Sn$_{2}$GeSi in #122, neutral vacancy on the Ge sublattice, 32-atom supercell, elemental reference states / DFT-LDA (remark: doubtful: it includes the strain energy of another functional's geometry) / defect formation enthalpy ΔH$_{f}$: 1.85 eV
CaLa$_{4}$N$_{4}$ in #87, (001) slab, 5.3 Å slab / r2SCAN+SOC (remark: doubtful) / work function: 2.39 eV
MnPt$_{14}$Pd in #123 / BEEF-vdW / mean density of states in a window of roughly ±0.4 eV centred on E$_{F}$: 1.327 states/eV per atom / electron spin polarization in an energy window around E$_{F}$: 7.01 % / largest local magnetic moment (spin contribution): 3.760 μ_B
Mg$_{7}$In$_{2}$Ga$_{2}$ in #12 / DFT (PBEsol) / cell length a: 7.092 Å / length of lattice vector b: 8.498 Å / c-axis length: 8.165 Å / mass density: 3.769 g/cc / mean nearest-neighbour distance: 2.848 Å / lattice angle β of the conventional cell: 105.1 deg
LaSe$_{2}$ in #71 / r2SCAN meta-GGA / V/N: 29.7 Å³/atom
Mg$_{3}$CdS$_{4}$ in #215, Ga on the Cd site, 1 of 8 replaced / r2SCAN+D3(BJ)-ATM (remark: doubtful) / total spin moment m$_{s}$ of the cell: 1 μ_B
Rb$_{2}$ScInCl$_{6}$ in #148, neutral Cl self-interstitial, supercell of 30 atoms / DFT (PBEsol) / total spin moment m$_{s}$ of the cell: 1 μ_B / largest local magnetic moment (spin contribution): 0.276 μ_B
NiCu$_{2}$Al in #139, Ge on the Al site, doped with 20% germanium / r2SCAN meta-GGA / ⟨d$_{NN}$⟩ (dopant site, 12-fold coordination): 2.548 Å / ΔV$_{atom}$/V$_{atom}$: 0.417 %
Zr$_{3}$NO in #148, (0001) slab, 20.8 Å slab / SOGGA (remark: doubtful: it includes the strain energy of another functional's geometry) / surface energy per unit area: 1.86 J/m²
Fe$_{4}$Al$_{3}$Ge in #123, Zn on the Al site (site 2 of 2), 1 of 12 replaced / r2SCAN meta-GGA (remark: doubtful: the cells may be in different spin or electronic states, so their differences needn't come from the stated change) / mean density of states in a window of roughly ±0.4 eV centred on E$_{F}$: 0.809 states/eV per atom / electron spin polarization in an energy window around E$_{F}$: -7.32 % / total spin moment m$_{s}$ of the cell: 8.176 μ_B / largest local magnetic moment (spin contribution): 2.511 μ_B
KAgC$_{2}$ in #131 / r2SCAN meta-GGA / calculated bandgap energy: 2.52 eV
HfZr$_{2}$TiTe$_{8}$ in #10, two-dimensional structure, 2L / rVV10 (remark: doubtful) / mean density of states in a window of roughly ±0.2 eV centred on E$_{F}$: 0.277 states/eV per atom